Calculated properties

According to HSE06 (relaxed in HSE06), H interstitial in amorphous In-Ge-O (In:Ge = 5:1) (remark: a learned potential made the glass; not checked against measurements; the RPA puts such levels lower in energy) has a standard deviation over sites of the transition level (+1/-1, counting only the hydride at -1) of 0.18 eV.
According to HSE06 (relaxed in HSE06), O-vacancy defect in an a-In-Si-O film composition of In:Si = 14:1 (atomic) (remark: a learned potential made the glass; not checked against measurements; the RPA puts such levels lower in energy; leaves out sites that trap nothing; some of its traps are shallow in r2SCAN, and may ionise in a larger cell) has a standard deviation over sites of the transition level (+2/0) of 0.48 eV, a standard deviation over sites of the transition level (+2/0, after any downhill hop at each charge) of 0.33 eV and a standard deviation over sites of the transition level (+2/0, with both charges kept at one site) of 0.31 eV.
At the HISS level, amorphous InGaZnO4 with one O atom replaced by Cl (remark: a learned potential made the glass; not checked against measurements; some of its traps are shallow in r2SCAN, and may ionise in a larger cell) shows a standard deviation over sites of the transition level (+1/-1) of 0.49 eV.
According to HSE06 (relaxed in HSE06), interstitial H in amorphous In-W oxide (In:W = 5:1) (remark: a learned potential made the glass; not checked against measurements; the RPA puts such levels lower in energy; single trapped electrons weren't searched, and may be lower in hybrids) has a standard deviation over sites of the transition level (+1/-1) of 0.18 eV, a standard deviation over sites of the transition level (+1/-1, after any downhill hop at each charge) of 0.18 eV and a standard deviation over sites of the transition level (+1/-1, counting only the hydride at -1) of 0.19 eV.
According to HSE06 hybrid DFT, an O vacancy holding one H in amorphous In-Ga-Mg oxide (In:Ga:Mg = 1:1:1) (remark: a learned potential made the glass; not checked against measurements; the RPA puts such levels lower in energy; some of its traps are shallow in r2SCAN, and may ionise in a larger cell) has a standard deviation over sites of the transition level (+1/-1) of 0.29 eV and a standard deviation over sites of the transition level (+1/-1, after any downhill hop at each charge) of 0.27 eV.
At the HSE06 hybrid DFT level, H_O (one H on an O site) in amorphous In-Sn-Zn oxide with In:Sn:Zn = 1:1:1 (remark: a learned potential made the glass; not checked against measurements; the RPA puts such levels lower in energy; some of its traps are shallow in r2SCAN, and may ionise in a larger cell; at some sites another trap is over 1 eV lower) shows a standard deviation over sites of the transition level (+1/-1) of 0.41 eV and a standard deviation over sites of the transition level (+1/-1, after any downhill hop at each charge) of 0.30 eV.
According to DD-PBE0, O-site vacancy in amorphous quaternary In–Ga–Sn–O, In:Ga:Sn = 4:1:1 (remark: a learned potential made the glass; not checked against measurements; leaves out sites that trap nothing; some of its traps are shallow in r2SCAN, and may ionise in a larger cell) has a standard deviation over sites of the transition level (+2/0) of 0.48 eV, a standard deviation over sites of the transition level (+2/0, after any downhill hop at each charge) of 0.48 eV and a standard deviation over sites of the transition level (+2/0, with both charges kept at one site) of 0.29 eV.